Calculated properties

When H at the coincidence interface of Ir(111) with N-terminated TiN(111) (one solute atom per 1.02 nm², matched at 16:13 surface cells, rotated by 13.9°, TiN strained by 0.8% and 0.8%) is calculated with RPBE (remark: not checked against measurements; an idealized interface, with no sites tried inside the TiN), the segregation energy from an interstitial site in bulk Ir (negative if bound) (most stable site) is -1.01 eV.

When fcc Ir symmetric tilt Σ5 (210)/[001] GB with N solute (solute concentration at the boundary of 1 atom/0.83 nm²) is calculated with RPBE (remark: the same calculation in r2SCAN missed its lab check), the segregation energy from an interstitial site in bulk Ir (negative if bound) (most stable site) is -1.12 eV.